Computed values

PET-OMat-S+D3(BJ) (machine-learned potential) gives HfSeS (space group P2/m, No. 10) an enthalpy of mixing ΔH_mix from the P3̄m1 end members HfS₂ and HfSe₂ of 4.019 meV/atom.